Computed values

| formula | space group | system | theory | minimum Li–Te interatomic distance in charge state +1 [Å] | displacement of Li from the lattice site in charge state +1 [Å] | minimum Li–Te interatomic distance in charge state 0 [Å] | displacement of Li from the lattice site in charge state 0 [Å] |
|---|---|---|---|---|---|---|---|
| Mg3CdTe4 | P-43m, No. 215 | Li_Mg defect, alloy with ordered site occupancies | r2SCAN+rVV10 | 2.61 | 0.55 | 2.67 | 0.22 |